Computed values

formula; theory; VBO (film − the substrate) [eV]; CBO (film − the substrate) [eV]
orthorhombic CaZrO3 (010) covered by monoclinic ZrSe3 (001); r²SCAN+rVV10 with HSE06 band edges; 1.03; -3.66